DFT results

| Compound | Symmetry | Case | Method | Remark | Result |
|---|---|---|---|---|---|
| (100)-oriented orthorhombic GdCuO3 surface | Pnma, No. 62 | 12.5 Å film | HISS | - | calculated VBM–CBM gap 2.02 eV |
| cubic ordered Ta0.75Nb0.25C | Pm-3m, No. 221 | - | PET-OMAD-S (machine-learned potential) | - | E_form -0.68 eV atom⁻¹ |
| orthorhombic In5Ga2P5As2 | Imm2, No. 44 | neutral Ga vacancy (next to 4 P), 28-atom cell, from the pure elements | DFT (PBEsol) | - | energy of formation 4.20 eV |
| rhombohedral Mg3AuZn8 | R3m, No. 160 | - | AM05 | doubtful: it includes the strain energy of another functional's geometry | E_form -0.14 eV atom⁻¹ |
| orthorhombic Ta2Ge | Pnma, No. 62 | - | DFT (PBEsol) | - | D(E) averaged from about 0.4 eV below to about 0.4 eV above EF 0.381 states/eV per atom |
| triclinic CdSnSe2 | P-1, No. 2 | neutral Sn vacancy (site 1 of 2), 24-atom cell, from the pure elements | DFT (LDA) | doubtful: it includes the strain energy of another functional's geometry | energy of formation 1.62 eV |
| tetragonal PtNi3CuAl3 | P4mm, No. 99 | Pd atom occupying a Pt lattice site, 1 in 4 | rev-vdW-DF2 | doubtful: it includes the strain energy of another functional's geometry | substitutional energy 0.10 eV |
| (110)-oriented tetragonal ordered CoGa0.75Al0.25 surface | P4/mmm, No. 123 | 4.0 Å film | HISS | - | D(E) averaged from about 0.2 eV below to about 0.2 eV above EF 0.238 states/eV per atom; DOS spin polarization near EF 29.00 %; maximum local spin moment 1.763 μB |
| orthorhombic HfTi2Mo9 | Immm, No. 71 | - | DFT (r2SCAN) | - | K0 222 GPa |
| hexagonal Ta2V3Sn | P63/mmc, No. 194 | - | DFT (r2SCAN) | - | D(E) averaged from about 0.4 eV below to about 0.4 eV above EF 1.087 states/eV per atom |
| monoclinic VCo2Ni3 | Cm, No. 8 | - | DFT (r2SCAN) | doubtful | volume per atom 10.9 Å^3/atom |
| cubic Sc5AgS8 | F-43m, No. 216 | - | DFT (LDA) | doubtful: it includes the strain energy of another functional's geometry | E_form -1.81 eV atom⁻¹ |
| Zr3CuAl3Si2 | P31m | In substituting for Al, 1 in 9 | optB88-vdW | doubtful: it includes the strain energy of another functional's geometry | substitutional energy 1.19 eV |
| orthorhombic Cr5Co | Cmmm, No. 65 | - | DFT (PBEsol) | doubtful | longitudinal sound speed in the polycrystalline material 7.208 km s⁻¹; polycrystalline transverse sound velocity 3.988 km s⁻¹; Debye temperature from elastic constants 592.4 K |
| rhombohedral LaYSbTe | R3m, No. 160 | Pb atom occupying a Sb lattice site, 1 in 7 | MACE-MPA-0 (machine-learned potential) | - | substitutional energy 1.24 eV |
| CrAs2 | C2/m | - | DFT (PBEsol) | - | D(E) averaged from about 0.2 eV below to about 0.2 eV above EF 0.454 states/eV per atom |